First-principles data

## cubic Y2O3 [Ia-3, no. 206], Al_Y, charge +1, spin 1/2, on the Y site with 6 O at a mean 2.28 Å, about C1 symmetry, nucleus: O with 1 Al at 1.88 Å and 3 Y at 2.40 to 2.54 Å, 2.96 Å from the atom with the most spin
HSE06 results
principal ¹⁷O hyperfine value (smallest in size): 2.78 MHz
principal ¹⁷O hyperfine value (middle in size): 2.96 MHz
principal ¹⁷O hyperfine value (largest in size): -14.3 MHz
core-polarization part of the isotropic ¹⁷O hyperfine coupling: 4.69 MHz

## splitting of surface-bound SiH4 into adsorbed SiH3 and one hydrogen adatom on the silicon-terminated (10-12) face of TaSi2 precovered with 7.9 bromine atoms per square nanometer, 1.53 nm² cell
r2SCAN+rVV10//rev-vdW-DF2 results
remark: not checked against measurements; the surface itself rearranges; it may split as it lands; an adsorbed state may be short-lived; the layer has a lower arrangement that the search missed; may include a further rebuilding of the surface
reaction energy (each species adsorbed separately): 0.52 eV

## a single Pt adatom on Ti(0001) under 1.5% of biaxial tension
PBEsol results
remark: not checked against measurements
hopping diffusion barrier in the easiest direction: 0.266 eV

## decomposition of adsorbed SiF(CH3)3 to adsorbed SiF(CH3)2 and adsorbed CH3 on the W(110) surface
optB88-vdW//rev-vdW-DF2 results
remark: the same calculation in rev-vdW-DF2 missed its lab check; a lower path, on which other bonds change too, may exist; only an estimate, as no saddle converged
activation barrier from the adsorbed reactant: 1.36 eV
energy of the transition state relative to the gas-phase reactant: 0.72 eV

## a shorted capacitor of tetragonal (P4mm) BaTiO3 (001) on SrO-ended SrRuO3(001) and under Pt(001), 17 cation planes thick, ending in TiO2, cubic perovskite SrRuO3 and fcc Pt strained to fit the film, abrupt single-domain model, polarized away from the top interface, at the interface that the polarization points toward
r2SCAN+rVV10 results
remark: not checked against measurements
areal density of contacts from the film's Ti to the electrode's O: 6.4 per nm²
shortest length of contacts from the film's Ti to the electrode's O: 1.81 Å
mean length of contacts from the film's Ti to the electrode's O: 1.81 Å
areal density of contacts from the film's O to the electrode's Sr: 25.4 per nm²
shortest length of contacts from the film's O to the electrode's Sr: 2.84 Å
mean length of contacts from the film's O to the electrode's Sr: 2.84 Å

## clean TiN(100) surface, C atom (bonded to 3 H and C; one of 4 alike) of intact adsorbed Si(OEt)4, coverage 0.86 per nm²
RPBE ΔSCF on r2SCAN+rVV10 geometries results
remark: not checked against measurements; the hole is probably overscreened in this small cell
core-level C 1s binding-energy shift (relative to C bonded to 3 H and C in gaseous Si(OEt)4, after adding the adsorbate-free surface's work function): -1.63 eV

## amorphous Ga-Zn oxide (Ga:Zn = 2:1), O atom (bonded to 2 Ga and 1 Zn at 1.81 to 1.99 Å), defect-free, quenched sample 5
r2SCAN results
remark: such values missed their lab check; a learned potential made the glass
quadrupole coupling C_Q of ¹⁷O: 5.29 MHz
field-gradient asymmetry η: 0.32

## CoSi2(111)/3C-SiC(111) coincidence interface (Si/Si termination) containing interstitial C, one solute atom per 1.10 nm², matched at 9:13 surface cells, rotated by 13.9°, SiC strained by 1.5% and 1.5%
r2SCAN results
remark: not checked against measurements; an idealized interface, with no sites tried inside the SiC; it's nearly two separate defects in one place; on the faces it's nearly two separate defects
free-surface segregation energy from its most stable form, which pushes one Co off its site into an interstice, in bulk CoSi2 (negative if bound) (solute on the CoSi2 fracture surface): -1.29 eV

## non-crystalline In–Ga–Zn oxide with [In]:[Ga]:[Zn] = 2:1:2, Ga atom (bonded to 4 O; 3.21 Å from the defect) at an O vacancy holding two H (charge +2; as one H on metal and a hydroxyl; the missing O was bonded to 1 In, 1 Ga and 1 Zn; nearest metals Ga at 1.7 Å, In at 2.3 Å, Zn at 2.4 Å, In at 3.3 Å and Zn at 3.4 Å)
HSE06 on r2SCAN geometries results
remark: such values missed their lab check; a learned potential made the glass
quadrupole coupling C_Q of ⁷¹Ga: -14.6 MHz

## arsenic-substituted AlN in the wurtzite structure at an anion-site concentration of 2.08%, stress-free, Al48N47As cell, lowest unconstrained path found for polarization reversal in 48 formula units
r2SCAN results
remark: not checked against measurements
switching barrier: 84.8 meV per formula unit

## non-crystalline In–Ga–Zn oxide with [In]:[Ga]:[Zn] = 1:3:6, In atom (neighbours O at 2.12, 2.14, 2.18 and 2.20 Å; H at 1.84 Å; nearest metal Zn at 3.24 Å; 1.84 Å from the defect) at an O vacancy holding two H (charge 0; as two H on metals; the missing O was bonded to 3 In and 1 Zn; nearest metals Zn at 2.3 Å, In at 2.3 Å, In at 2.4 Å, In at 2.5 Å and In at 3.0 Å)
HSE06 on r2SCAN geometries results
remark: such values missed their lab check, which had only other elements; a learned potential made the glass
quadrupole coupling C_Q of ¹¹⁵In: -213 MHz
field-gradient asymmetry η: 0.67

## a-InGaZnO (In:Ga:Zn = 1:1:4) with one O atom replaced by F, at an O site originally bonded to Zn at 1.97 Å, Zn at 1.97 Å, In at 2.08 Å, In at 2.48 Å
HSE06 results
remark: a learned potential made the glass; not checked against measurements; one site in one model
Fermi level, counted upwards from the conduction band minimum, at which the ion takes two electrons and parts into a neutral O vacancy and a distant ion (charge +1): 0.46 eV

## gaseous Hf(NMe2)2(OH), name: bis(dimethylamido)(hydroxo)hafnium
binary-encounter-Bethe (BEB) theory on G0W0 levels//ωB97X-D3(BJ) results
remark: not checked against measurements
electron-impact ionization rate coefficient (Maxwellian electrons, kT = 2 eV): 2.2e-15 m³/s
electron-impact ionization rate coefficient (Maxwellian electrons, kT = 3 eV): 1e-14 m³/s
electron-impact ionization rate coefficient (Maxwellian electrons, kT = 5 eV): 4.7e-14 m³/s
electron-impact ionization rate coefficient (Maxwellian electrons, kT = 10 eV): 2e-13 m³/s

## pseudomorphic Al0.25Ga0.75N on GaN(0001), Al atom (bonded to 1 H at 1.76 Å and 4 N at 1.93 to 2.00 Å; bonded to the added H; 1.6 Å into the Al0.25Ga0.75N from the interface at the Ga face (0001) of GaN) at interstitial H (charge -1; 2.3 Å into the Al0.25Ga0.75N from the interface at the Ga face (0001) of GaN) in a stack
PBEsol ΔSCF on HSE06 geometries results
remark: atoms' shifts narrowly missed their lab check; one small model of the interface; the alloy is an ordered stand-in; the frozen core made Al's shifts 12% off in test molecules
core-level Al 2p binding-energy shift (relative to the same atom without the defect): -0.62 eV
initial-state part of the Al 2p shift (relative to the same atom without the defect): -0.53 eV
final-state (screening) part of the Al 2p shift (relative to the same atom without the defect): -0.09 eV

## polar orthorhombic (Pca21) Hf0.5Zr0.5O2 with Mg on 3.12% of the cation sites and W on 3.12% of the cation sites, stress-free, one quasi-random Hf15Zr15MgWO64 cell, uniform polarization reversal with oxygen crossing the cation planes, through Pbcm
PBEsol results
remark: the same calculation in r2SCAN+rVV10 missed its lab check; real films switch at far lower fields
intrinsic coercive field from the path's steepest slope (forward): 16.6 MV/cm
intrinsic coercive field from the path's steepest slope (backward): 16.6 MV/cm

## gas-phase ion-pair formation e⁻ + Ni(OH)(iPr-amd) → Ni(iPr-amd)⁺ + OH⁻ + e⁻, iPr-amd: N,N'-diisopropylacetamidinato
B2GP-PLYP-D3(BJ)//ωB97X-D3(BJ) results
remark: not checked against measurements
thermochemical threshold energy at 0 K: 7.99 eV

## α-AlF3, Pb_Al
r2SCAN results
Bader charge of the Pb atom (defect charge +1): 2.63 e
Bader charge of the Pb atom (defect charge 0): 2.11 e
Bader charge of the Pb atom (defect charge -1): 1.65 e

## cubic CdS [F-43m, no. 216], in tension along [110], other stresses relaxed
r2SCAN results
shortest Cd-S distance (among the unstrained crystal's neighbours, at the highest stress): 2.54 Å
longest Cd-S distance (among the unstrained crystal's neighbours, at the highest stress): 2.64 Å

## Hf impurity at the Sigma 11 (113) symmetric tilt boundary about [1-10] in fcc Ir, substituting on the most compressed Ir site, one solute atom per 0.86 nm²
r2SCAN results
remark: this method missed its lab check
segregation energy from a substitutional site in bulk Ir (negative if bound): 0.07 eV

## HfO2 [Pca21], Al on Hf's site next to N on O's site, charge +3, spin 1/2, on the O site with 3 Hf at a mean 2.10 Å, about C1 symmetry, nucleus: Hf with 7 O at 2.08 to 2.28 Å, 3.01 Å from the atom with the most spin
PBEsol on HSE06 geometries results
remark: the electron may be partly the host's own; the isotropic part lacks core polarization
isotropic ¹⁷⁷Hf hyperfine coupling a: 7.70 MHz
axial ¹⁷⁷Hf hyperfine coupling b (A∥ = a + 2b): 1.12 MHz

## hexagonal VN [P-6m2, no. 187], Zn_N
r2SCAN results
remark: a structure wasn't relaxed in its final electronic state
Bader charge of Zn: -0.35 e
magnetic moment of Zn: 0.25 μB
relaxation volume: 12.0 Å³
shortest Zn-V distance: 2.22 Å
shortest Zn-N distance: 2.63 Å

## intermediate in the gas-phase ligand-exchange reaction CuI + Al(CH3)2Cl → CuCl + Al(CH3)2I, singlet, with both the old and the new bonds
r2SCAN-D4//ωB97X-D3(BJ) results
remark: not checked against measurements
enthalpy at 298 K relative to the separated reactants: -157.8 kJ/mol

## prereaction complex for gas-phase formation of Al(CH3S)(CH3)2 and CH4 from Al(CH3)3 and CH3SH by protonolysis, singlet
ωB97M-V//ωB97X-D3(BJ) results
remark: not checked against measurements
enthalpy at 298 K relative to the separated reactants: -55.2 kJ/mol

## polar Pca2₁ phase of Hf0.5Zr0.5O2 with 18.8 cat.% Ho and compensating vacancies on 4.69% of O sites, stress-free, one quasi-random Hf13Zr13Ho6O61 cell, single domain, axis 1 the long one and 3 along the polarization as counted from fluorite
HSE06 results
remark: not checked against measurements; the polar phase is strongly distorted; a more distorted form of the stress-free polar phase is lower; functionals disagree widely
piezoelectric constant e33: -0.21 C/m²